Simulation summary

Compound, System, Method, Remark, Built-in bias from the top-minus-bottom electron barrier difference at zero electric displacement [V]
short-circuited TiN(111)/HfO2(001)/TiN(111) capacitor with a polar Pca2_1 film and Ti-terminated electrodes, "8 cation planes thick, rock-salt TiN strained to fit the film, abrupt single-domain model, polarization counted from cubic fluorite, with 1 O removed for each outermost cation at its top interface", r²SCAN+rVV10, "not checked against measurements; electrons in the film probably pin an interface's barrier; such voltages were far off in lab checks, mostly with the wrong sign", -0.36
short-circuited TiN(111)/Hf0.5Zr0.5O2(001)/TiN(111) capacitor with a polar Pca2_1 film and Ti-terminated electrodes, "8 cation planes thick, ordered alloy, rock-salt TiN strained to fit the film, abrupt single-domain model, polarization counted from cubic fluorite, with Nb in place of the metal of the electrode's first plane at its top interface", LDA on r²SCAN+rVV10 geometries, "not checked against measurements; such voltages were far off in lab checks, mostly with the wrong sign", 0.60
"MFM capacitor at V = 0 (film: Pca21 Hf0.5Zr0.5O2 (001), both electrodes: Mo (110))", "8 cation planes thick, ordered alloy, bcc Mo strained to fit the film, abrupt single-domain model, polarization counted from cubic fluorite, with Hf in place of all the outermost cations at its top interface", TASK on r²SCAN+rVV10 geometries, "not checked against measurements; such voltages were far off in lab checks, mostly with the wrong sign", -0.06